DFT results

Fr2TlInBr6 (Fm-3m, No. 225) | PBEsol+D3(BJ)-ATM+SOC (remark: without LO-TO splitting) | top zone-centre optical mode: 178 cm-1